Calculated properties

Calculations on BaF<sub>6</sub>Ir [R-3m] with SevenNet-l3i5 (machine-learned potential) yield a lowest zone-centre optic mode frequency (negative when imaginary) of 11.98 cm-1.